DFT results

Q: What does r2SCAN+rVV10 give for a Hf atom (in Cl2HHfO; bonded to O and 2 Cl, and to 3 O of the surface) of the adsorbed product of the step O-HfCl3* + H2O → O-HfCl2(OH)* + HCl (earlier: HfCl4 binds at O-H and loses Cl as HCl) on hydroxylated (001) surface of monoclinic ZrO2 with 7.5 bridging OH groups per nm² (adsorbate coverage of 0.93 per nm²) (remark: the product may have lower forms)?
A: The d(Hf–O) is 2.03 angstrom, the smallest bond length d(Hf–Cl) is 2.39 angstrom, the maximum bond distance r_max(Hf–Cl) is 2.45 angstrom, the shortest Hf–O bond length to the surface is 2.07 angstrom, the distance from Hf to the farthest surface O atom bonded to it is 2.14 angstrom and the height above the topmost non-hydrogen atom of the adsorbate-free surface is 1.0 angstrom.

Q: What does r2SCAN+rVV10 give for a Hf atom (in C13H17HfO; bonded to O and 10 C, and to Cl of the surface) of reacted Hf(MeCp)2Me(OMe) (split into C13H17ClHfO (with Cl from the slab, with no bond to the surface) and CH3 (on Si)) on Si(100)-(2×1), with one Cl on each dimer atom (coverage 0.42 per nm²) (remark: other products may be lower)?
A: The d(Hf–O) is 1.94 angstrom, the smallest bond length d(Hf–C) is 2.47 angstrom, the maximum bond distance r_max(Hf–C) is 2.58 angstrom, the hafnium–chlorine bond distance to the surface is 2.43 angstrom and the height above the topmost non-hydrogen atom of the adsorbate-free surface is 4.1 angstrom.